transition-state theory on r2SCAN+rVV10 predicts that one Cl2 molecule in amorphous TiSi2O6 (at one cell's bottleneck, in a ring of 4 Ti, 5 Si and 9 O atoms, centred 1.96 Å from the nearest atom of the undisturbed glass, closest contact Cl to O 2.65 Å) (remark: not checked against measurements; a learned potential made the glass; may hold only below about 10^3 Pa; for the intact gas, which may also react with the glass; uncertain by an order of magnitude or more; a real film may be far more permeable) has a log10 of that cell's dilute-gas permeability in mol/(m s Pa) at 25 °C of -47.2.